Calculated properties

Formula	Space group	Case	Theory	Result
half-Heusler LiMgP	F-43m	-0.5% uniaxial strain along [110]	DFT-PBEsol	mass per unit volume 1.950 g/cm³; avg. NN distance r_NN 2.577 Å; minimum first-shell coordination distance d_min of P 2.576 Å; longest P–neighbour distance in the first coordination sphere 2.587 Å; avg. transverse strain ε_T 0.097 %
orthorhombic Al2Ga2SbPAs2	Aem2, orthorhombic	-	DFT (r2SCAN)	mass per unit volume 4.357 g/cm³; avg. NN distance r_NN 2.448 Å; lattice parameter along the a axis 8.121 Å; unit cell dimension b 8.124 Å; cell parameter along the c axis 11.46 Å
monoclinic Ni3RuGeSi3	Pm, monoclinic	-	DFT-PBE	mass per unit volume 6.947 g/cm³; avg. NN distance r_NN 2.343 Å; lattice parameter along the a axis 5.482 Å; unit cell dimension b 3.109 Å; cell parameter along the c axis 6.088 Å; lattice angle β of the conventional cell 90.12 degrees
SnSi3	R3m	-	DFT-PBEsol	mass per unit volume 3.613 g/cm³; avg. NN distance r_NN 2.410 Å; lattice parameter along the a axis 4.033 Å; cell parameter along the c axis 19.86 Å; average Sn-site bond length (4 nearest neighbors) 2.543 Å